Within TASK, Ag7PbP3S12 in P2_1/c (based on the r2SCAN crystal structure) is found to have a calculated direct band gap of 2.62 eV. rock-salt RbBr in Fm-3m was studied in r2SCAN+D3, where its C33 equals 38.7 GPa, its C44 equals 3.7 GPa and its C66 equals 3.7 GPa. Measurements on it find a C44 of 3.8 GPa (295 K). trigonal Li2ZrF6 was studied in vdW-DF-cx, where its unit cell dimension a equals 5.011 Å and its lattice parameter c equals 4.667 Å. In the lab, it shows a = 4.98, c = 4.66 Å. Within LAK, antifluorite Na2O is found to have a unit cell dimension a of 5.472 Å. In the lab, it shows a = 5.56 Å (fcc, 298 K). thenardite-type Cd2SiO4 was studied in r2SCAN+D3, where its heat of formation equals -2.1 eV per atom. Within r2SCAN0, cubic SrTiO3 in Pm-3m is found to have a heat of formation of -3.5 eV per atom. Experiment gives it a formation enthalpy of -1672.4 kJ/mol (298 K). Within B3LYP, corundum (Al2O3) is found to have a heat of formation of -3.4 eV per atom. Measurements on it find a formation enthalpy of -1675.7 kJ/mol (α). Within PBE+D3, FeTe2O5Br in P2_1/c (remark: D3 may have made this false; in its own antiferromagnetic order) is found to have a net spin moment of 0.0 μ_B/atom. Within DFT-PBEsol, K2B4O7 in P-1 is found to have a unit cell dimension a of 6.489 Å, a b-axis lattice constant of 9.636 Å, a lattice parameter c of 10.405 Å, an angle between the b and c axes of 89.36 degrees, an angle β between lattice vectors a and c of 77.40 degrees and a unit-cell parameter γ of 78.81 degrees. Within optB86b-vdW, A15 Mo3Si in Pm-3n is found to have a C33 of 483 GPa, a C44 of 112 GPa and a C66 of 112 GPa. Experimentally, it has a C44 of 130 GPa (single crystal, nanoindentation). Within r2SCANh, cubic BAs in F-43m (based on the r2SCAN crystal structure) is found to have a calculated direct band gap of 3.98 eV. Experiment gives BAs (F-43m) a smallest direct gap of 4.12 eV (298 K, ellipsometry). Within LAK, PrFe4P12 in Im-3 is found to have a rigidity modulus μ of the isotropic aggregate of 127 GPa, a Young's modulus (isotropic average) of 293 GPa, a Poisson coefficient ν in the isotropic approximation of 0.153, a C11 of 316 GPa, a C12 of 53.3 GPa and a C13 of 53.3 GPa.